* α-Al₂O₃ (R-3c), P interstitial defect, defect charge of +3: HSE06 on-site force constant of P (softest direction) 47.7 eV/Å², on-site force constant of P (intermediate direction) 49.3 eV/Å², on-site force constant of P (stiffest direction) 49.3 eV/Å²
* amorphous In-Ga-Zn oxide (In:Ga:Zn = 2:1:1), O atom (bonded to 2 In and 2 Zn at 1.97 to 2.24 Å), defect-free, quenched sample 5: HSE06 on r2SCAN geometries (remark: such values missed their lab check; a learned potential made the glass) quadrupole coupling C_Q of ¹⁷O -2.14 MHz
* InMe3 adsorbed on bare anatase TiO2(101), coverage 0.86 per nm², intact: RPA+rSE@PBEsol//r2SCAN+rVV10 (remark: not checked against measurements) adsorption energy (negative if bound) -1.40 eV
* amorphous SiO₂ with 4.1 OH groups per square nanometer, reaction O-H* + O-Hf(NEt2)3* → (O)2Hf(NEt2)2* + HNEt2 (later ligand exchange; following O-H* + Hf(NEt2)4 → O-Hf(NEt2)3* + HNEt2; the grafted Hf is bonded to one O of the surface), in-plane supercell area 1.45 nm²: HSE06-D3(BJ)//r2SCAN+rVV10 (remark: not checked against measurements; one patch of a glass that a learned potential made) reaction energy (to the separated products, at the best site found) -0.17 eV